## ordered ScTe₀.₅Se₁.₅ (space group P1, triclinic)
r2SCAN results
largest normal-mode wavenumber at the simulation cell's Brillouin-zone center: 281.9 cm^-1
enthalpy of mixing ΔH_mix from the C2/m end members ScSe₂ and ScTe₂: 16.18 meV/atom

## Cs₄AuI₂Cl (space group P2/m, monoclinic)
r2SCAN results
largest normal-mode wavenumber at the simulation cell's Brillouin-zone center: 95.40 cm^-1